Simulation summary

amorphous Al2O3 film surface with an areal OH density of 7.2/nm², 1-hexene adsorbed, 1.11 nm² surface unit cell; transition-state theory on r2SCAN+rVV10 (remark: not checked against measurements; one patch of a glass that a learned potential made; the slab has a lower form); Arrhenius activation energy for molecular desorption (250 °C): 0.63 eV; log10 of the desorption prefactor of the molecularly adsorbed species in s⁻¹ at 250 °C: 16.8; log10 of the first-order rate constant for molecular desorption in s⁻¹ at 150 °C: 9.3; log10 of the first-order rate constant for molecular desorption in s⁻¹ at 250 °C: 10.8; log10 of the first-order rate constant for molecular desorption in s⁻¹ at 350 °C: 11.7; log10 of the first-order rate constant for molecular desorption in s⁻¹ at 450 °C: 12.4
amorphous HfO2 film surface with an areal OH density of 6.7/nm², bis(cyclopentadienyl)dimethylhafnium adsorbed on a full inhibitor layer of trimethoxy(propyl)silane (bound by Si(nPr)(OMe)3 + H* → SiC5H13O2* + CH4O; 2.5 per nm²), 1.19 nm² surface unit cell; transition-state theory on r2SCAN+rVV10 (remark: not checked against measurements; one patch of a glass that a learned potential made; with estimated vibrations); Arrhenius activation energy for molecular desorption (250 °C): 0.55 eV; log10 of the desorption prefactor of the molecularly adsorbed species in s⁻¹ at 250 °C: 17.8; log10 of the first-order rate constant for molecular desorption in s⁻¹ at 150 °C: 11.2; log10 of the first-order rate constant for molecular desorption in s⁻¹ at 250 °C: 12.5